Computed values

formula & space group & method & modulus of rigidity [GPa] & tensile modulus [GPa] \\
\hline
CrTi2Te4 & C2/m & DFT-r2SCAN & 33 & 82 \\